When AuCs₂As [No. 63] (+0.75% (001) biaxial strain) is calculated with r²SCAN (remark: without LO-TO splitting), the top zone-centre optical mode is 199 cm^-1.
When Sr₄Zn₂SbAsBi₂ [No. 8] is calculated with PBE0, the theoretical energy band gap is 1.23 eV.
We ran PBEsol+DMFT on iron monoboride [No. 187] (+1.5% (11-20) biaxial strain) and found that its max. long-lived d moment (PM state) is 0.189 μ_B, its highest instantaneous on-site magnetic moment of the d electrons is 1.649 μ_B and its mass enhancement m*/m is 1.409.
When cadmium germanium phosphide chalcopyrite (uniaxially strained by -1.5% along [001]) is calculated with r²SCAN (remark: without LO-TO splitting), the top zone-centre optical mode is 386 cm^-1.
When PtTeSe₄ [No. 12] is calculated with rVV10, the formation energy from the elements is -0.12 eV atom⁻¹.
When NbRb₂SeCl₅ [No. 107] is calculated with HLE16, the theoretical minimum vertical band gap is 1.692 eV.
We ran rVV10 on AlSCl [No. 156] (remark: without LO-TO splitting) and found that its top zone-centre optical mode is 554 cm^-1.
We ran PET-OMAD-S (machine-learned potential) on Al₂BAs₃ [No. 119] and found that its mean atomic volume is 19.6 A^3/atom.
We ran HSE on GaHf₂C [No. 166] (remark: without LO-TO splitting) and found that its top zone-centre optical mode is 610 cm^-1.
When MoTiN₂ [No. 141] is calculated with MS1, the formation energy from the elements is -0.87 eV atom⁻¹.
We ran PET-OMat-S (machine-learned potential) on SnBe₂SiAs₄ [No. 82] (+1.6% (110) biaxial strain) and found that its wavenumber of the lowest-lying optical phonon at the Brillouin zone centre (negative if imaginary) is 93.66 cm^-1.
We ran rVV10 on NiCo₂Si₃ [No. 12] (remark: doubtful: it includes the strain energy of another functional's geometry) and found that its formation energy from the elements is -0.26 eV atom⁻¹.